Task: estimate the GFN1-xTB (tight binding) result for a nitrogen substitutional on carbon (site 2 of 7) in C₇Si₆Ta (space group R3m) (with 14.3% nitrogen).
Answer: electronic DOS in a window of about ±0.4 eV centered on the Fermi energy 0.238 states/eV per atom

Q: What does PBEsol give for a lutetium substitutional on scandium (site 1 of 3) in MgSc₅ (space group P6̄m2) (1 in every 20 substituted)?
A: The electronic DOS in a window of about ±0.4 eV centered on the Fermi energy is 1.611 states/eV per atom.

Task: estimate the PBEsol result for AuLa₄Pt₃ (space group Pmm2).
Answer: electronic DOS in a window of about ±0.4 eV centered on the Fermi energy 0.755 states/eV per atom

Q: What does r2SCAN give for Sb substituting for Mo in WMoO4 (space group C2/m) (1 in 6)?
A: The electronic DOS in a window of about ±0.4 eV centered on the Fermi energy is 0.302 states/eV per atom.

Task: estimate the HSE06 result for a neutral vacant iridium site in Ir₄SrZn₈ (space group C2/m) (26-atom host supercell).
Answer: electronic DOS in a window of about ±0.4 eV centered on the Fermi energy 0.275 states/eV per atom

Q: What does PBEsol give for MnNiGe (space group Cmcm)?
A: The electronic DOS in a window of about ±0.4 eV centered on the Fermi energy is 0.688 states/eV per atom, the spin polarization near the Fermi level is -16.17 % and the largest on-site spin moment is 2.602 Bohr magnetons.

Task: estimate the v2-sregTM result for GaGeN₂Ti₄ (space group P6̄m2).
Answer: electronic DOS in a window of about ±0.4 eV centered on the Fermi energy 0.487 states/eV per atom

Task: estimate the PBEsol result for Ni₇RhV₈ (space group Imm2).
Answer: electronic DOS in a window of about ±0.4 eV centered on the Fermi energy 1.238 states/eV per atom